Calculated properties

Compound & Symmetry & System & Method & Remark & Result \\
\hline
NaLiCu$_{2}$O$_{4}$ & P$\bar{1}$ & - & LDA+U & doubtful: it relaxed to a cell whose proportions differ from the given one's by over 8% & direction-averaged hole mass m$_{h}$ (harmonic mean) 1.952 m₀ \\
HfZrC$_{2}$ & R$\bar{3}$m & (11$\bar{2}$0)-oriented surface, d$_{slab}$ = 9.9 Å & DFT-LDA & - & work function φ 3.3 eV \\